{"formula": "monoclinic Al3InN3P", "sg": "Pm, no. 6", "case": "biaxially strained by -0.75% in the (001) plane", "xc": "HSE06", "calculated band gap [eV]": 0.72}
{"formula": "In2Ga3N5", "sg": "Imm2", "xc": "HSE06", "mean atomic volume [Å³/atom]": 12.9}
{"formula": "MnFe2Ni", "sg": "I4/mmm", "case": "+2% biaxial strain in the (001) plane", "xc": "GGA-PBEsol", "remark": "doubtful", "minimum optical phonon frequency ω_min at the Γ point (imaginary modes negative) [1/cm]": 195.2}
{"formula": "KTlGeCl6", "sg": "F-43m", "xc": "GGA-PBEsol", "bulk modulus K [GPa]": 18}
{"formula": "monoclinic Cl2CsI2KPd", "sg": "P2/m, no. 10", "xc": "WC", "remark": "doubtful: it includes the strain energy of another functional's geometry", "E_f [eV/atom]": -1.27}
{"formula": "tetragonal CuGaHg2Se4", "sg": "I-4, no. 82", "xc": "SevenNet-l3i5 (machine-learned potential)", "minimum optical phonon frequency ω_min at the Γ point (imaginary modes negative) [1/cm]": 31.25}
{"formula": "Mg4S2SeTe", "sg": "Amm2", "xc": "r2SCAN+SOC", "me* [mₑ]": 0.28}
{"formula": "monoclinic S3SeTe2Y4", "sg": "C2, no. 5", "xc": "HSE06", "mean atomic volume [Å³/atom]": 30.7}
{"formula": "orthorhombic CdInScSe3", "sg": "Cmcm, no. 63", "xc": "TM", "hole effective mass (harmonic mean over directions) [mₑ]": 0.783}
{"formula": "monoclinic AgBi3Sn2", "sg": "Cc, no. 9", "xc": "r²SCAN", "lattice parameter a [Å]": 8.120, "unit-cell edge length b [Å]": 14.30, "cell length c [Å]": 8.188, "calculated density [g/cc]": 7.195, "mean nearest-neighbor separation [Å]": 2.834, "β angle of the conventional unit cell [deg]": 109.3}
{"formula": "orthorhombic Al3GaPSb3", "sg": "Amm2, no. 38", "xc": "r²SCAN", "calculated density [g/cc]": 4.203, "mean nearest-neighbor separation [Å]": 2.531, "lattice parameter a [Å]": 4.244, "unit-cell edge length b [Å]": 8.487, "cell length c [Å]": 12.00, "mean nearest-neighbour (NN) distance of aluminum for a coordination number of 4 [Å]": 2.601}
{"formula": "orthorhombic AlSn3Ta2", "sg": "Fmm2, no. 42", "xc": "GGA-PBEsol", "remark": "doubtful: the cell and its end members may not have kept one structure", "TaSn2–TaAl2 mixing energy (I4/mcm endmembers as reference) [meV per atom]": 40.72}